When neutral fluorine in an interstitial position (F_i) in Pt1 Se6 Sn2 [P-31m, trigonal] (vs. pure elements, 27 atoms/cell) is calculated with r²SCAN+SOC (remark: doubtful: it includes the strain energy of another functional's geometry), the defect formation energy is -0.8 eV.
When a neutral V vacancy in HfV2P [Cmcm] (24-atom cell, from the pure elements) is calculated with r²SCAN+SOC (remark: doubtful: it includes the strain energy of another functional's geometry), the defect formation energy is 3.0 eV.
We ran r2SCAN on the neutral palladium vacancy (V_Pd) (site 2 of 2) in Pd3 Ti5 [P4/mmm, tetragonal] (Ti-rich limit, 32-atom supercell) and found that its defect formation energy is 1.3 eV.
We ran PBEsol on the neutral gallium vacancy (V_Ga) in Ga2 N1 Ti6 [P4/mmm, tetragonal] (vs. pure elements, 36 atoms/cell) and found that its defect formation energy is 3.5 eV.
We ran PBEsol on a neutral native chromium interstitial (Cr_i) in Cr1 F6 Li1 Sr1 [P312, trigonal] (vs. pure elements, 27 atoms/cell) and found that its defect formation energy is 3.3 eV.
We ran MACE-MPA-0 (machine-learned potential) on a neutral aluminum-on-indium antisite defect (Al_In) in Al1 In1 S2 [Pnma, orthorhombic] (vs. pure elements, 32 atoms/cell) (remark: doubtful: it includes the strain energy of another functional's geometry) and found that its defect formation energy is 0.7 eV.
When neutral fluorine in an interstitial position (F_i) in O6 Pt1 Sr1 W1 [P312, trigonal] (vs. pure elements, 27 atoms/cell) is calculated with WC, the defect formation energy is -1.2 eV.
We ran HSE06 on a neutral native zirconium interstitial (Zr_i) in As3 Zr4 [I-43d, cubic] (Zr-rich limit, 28-atom supercell) (remark: doubtful: it includes the strain energy of another functional's geometry) and found that its defect formation energy is 4.8 eV.